Simulation summary

r2SCAN predicts that an In atom (bonded to 5 O; to 6 O without the defect; 2.83 Å from the defect) at interstitial H (charge +1; as a hydroxyl; nearest metals Zn at 2.4 Å, In at 2.6 Å, In at 2.8 Å, In at 2.9 Å and In at 3.0 Å) in In-Zn-O in the amorphous phase (In:Zn at. ratio 2:1) (remark: not checked against measurements; a learned potential made the glass; the structure isn't a minimum in HSE06; without the cell's charged background, about 0.2 eV higher per unit of positive charge; with the core hole its sign may differ) has an In 1s binding energy shift in the initial-state approximation, relative to the In mean in the pristine film of 0.21 eV and an initial-state In 1s core-level binding energy shift relative to the same atom in the defect-free structure of 0.10 eV. HSE06 on r²SCAN geometries gives an In atom (bonded to 6 O; 3.81 Å from the defect) at an O vacancy holding one H (charge -1; as H on metal; the missing O was bonded to 1 In and 2 Zn; nearest metals Zn at 1.8 Å, Zn at 2.0 Å, In at 2.1 Å, In at 3.3 Å and Ga at 3.4 Å) in amorphous mixed oxide of indium, gallium and zinc in the atomic proportions 3:1:2 (remark: such values missed their lab check, which had only other elements; a learned potential made the glass; it may ionize in a larger cell; metals trap two of the electrons, and in HSE06 such forms are almost never as stable as charge +1) an indium-115 quadrupolar coupling C_Q of 335 MHz. ωB97X-D3(BJ) predicts that gaseous Mg(OH)(hfac)⁻ (doublet, anion of: (hexafluoroacetylacetonato)(hydroxo)magnesium) has a Hirshfeld charge on Mg of 0.64 e, a total Hirshfeld charge on the hydroxido ligand of -0.44 e, a Hirshfeld charge on the hexafluoroacetylacetonato ligand of -1.19 e, a spin population (Hirshfeld) of the magnesium atom of 0.02, a Hirshfeld spin population of the OH ligand of 0.00 and a Hirshfeld spin population on the hexafluoroacetylacetonato ligand of 0.98. r2SCAN gives the 19 non-hydroxyl O atoms (those within 4 Å of the defect) at an O vacancy holding two H (charge +2; as one H on metal and a hydroxyl; the missing O was bonded to 3 Ga; nearest metals Ga at 1.9 Å, Ga at 2.2 Å, Ga at 2.3 Å, In at 3.5 Å and Ga at 3.7 Å) in In-Ga-O in the amorphous phase (In:Ga at. ratio 1:5) (remark: not checked against measurements; a learned potential made the glass; without the cell's charged background, about 0.2 eV higher per unit of positive charge) a mean initial-state O 1s core-level shift (CLS) in binding energy vs. the same atoms without the defect of 0.17 eV. HSE06-D3(BJ)//r²SCAN+rVV10 gives the reaction H2S(g) → SH* + H* (dissociative adsorption; SH goes to the In atom and H to the As atom) at a threefold atom at the trench's edge and the dimer atom that it bears (bare In and bare As) on clean InAs(001) with the β2(2×4) reconstruction (slab model with a 2.96 nm² lateral cell) (remark: not checked against measurements) a reactant adsorption energy (negative if bound) of -0.75 eV and a reaction energy relative to the separated reactants of -1.02 eV. DD-r²SCAN gives a Si–N defect pair (Si_La–N_O) in hexagonal lanthanum oxide (space group P-3m1, No. 164) (most stable configuration of each charge state) (remark: not checked against measurements) a relaxation volume in charge state +2 with the Fermi level at the valence band maximum of -3.8 Å^3, a relaxation volume in charge state +2 with the Fermi level at the conduction band minimum of -2.8 Å^3, a dΔE_f/dε for (001) in-plane biaxial strain (positive in tension), q = +2, εF = 0 at the VBM of 199 meV/%, a strain sensitivity of the defect formation energy under [100] uniaxial tensile stress, signed minimum over orientations (q = +2, Fermi level at VBM) of -59 meV/% and a formation energy change per unit tensile strain under [100] uniaxial stress, highest value over orientations, q = +2, EF at the valence band maximum of 105 meV/%. RPBE on r²SCAN geometries gives vacancy-mediated migration of In in Hf (hafnium) (space group P6_3/mmc, No. 194) (substitutional on the Hf site, paired with V_Hf) (remark: the same calculation in r2SCAN missed its lab check on differences between solutes) a Q with thermal equilibrium vacancies of 3.05 eV and a diffusion activation energy at constant vacancy concentration of 0.80 eV. ωB97X-D3(BJ) predicts that the association complex formed by CuI and SiCl4 in the gas phase before they exchange ligands to yield CuCl and SiCl3I (calculated as a singlet) has a Si–I separation for the bond created by the reaction of 4.93 angstrom and a silicon-iodine bond order from Mayer analysis for the bond that the reaction forms of 0.00. r²SCAN+rVV10 predicts that the band of the Si-O stretch of OH bonded to Si (mixed with the bend of CH bonded to two C and Hf; the lower in wavenumber of 2 such; 2 modes per cell) at the reacting site after the step O-H* + HfCp(NMe2)3 → O-Hf(C5H5)(NMe2)2* + HNMe2 on α-cristobalite SiO2(101) slab bearing 4.9 single silanols (≡Si-OH) per square nanometer of surface (computational cell 1.6 nm² in area) (remark: such values missed their lab check in r2SCAN+rVV10; the product may have lower forms) has an intensity-weighted band center in the harmonic approximation of 910 cm^-1. RPBE on r²SCAN geometries gives vacancy-mediated migration of Pt in MoP (molybdenum phosphide) (space group P-6m2, No. 187) (substitutional on the Mo site, paired with V_Mo) (remark: not checked against measurements; a structure wasn't relaxed in its final electronic state) an Eb(solute–vacancy), with Eb > 0 for attraction of 0.26 eV. ωB97X-V gives the exit-channel complex of the gas-phase WH(O)Cl3 + AlH3 → WH2(O)Cl2 + AlH2Cl ligand exchange (calculated as a singlet) a r(O–Al) for the extra bond linking the two reactants of 1.88 angstrom, an order of the additional oxygen-aluminum bond between the two reacting species from Mayer analysis of 0.62 and a total Hirshfeld charge of the reactant 1 fragment of -0.07 e. HISS + one-dimensional multiphonon theory with HSE06 coupling predicts that C on Ge's site next to C on Ge's site in diamond-cubic Ge (space group Fd-3m) (net spin 0 μB at charge -2 and 1 μB at charge -3, in a metastable form at charge -2) (remark: a lower electronic state was found; the pair isn't bound at some charges; such values missed their lab check badly, and real capture can be far faster) has a direct multiphonon-emission cross section for conduction-band electron capture at room temperature, q = -2 of 1.8e-16 cm².